First-principles data

crystal & space group & case & functional & result \\
\hline
MnSe$_2$Zn & P-4m2 & start: HSE06 & DFT (HSE06) & band gap of the HSE06 run from which G0W0 starts 3.00 eV \\
BrIPt & P-1 & - & HSE06 hybrid DFT & calculated band gap 1.6 eV \\
Yb2(BO3)F & Amm2 & - & r2SCAN meta-GGA & density 7.75 g/cm³; energy above competing phases 112 meV/atom; cohesive energy 5.96 eV/atom; states at Fermi level 0.40 per eV per atom \\
Cl$_4$LuRb & P2/c & - & r2SCAN+rVV10 & density 3.62 g/cm³; energy above competing phases 45 meV/atom; cohesive energy 4.30 eV/atom \\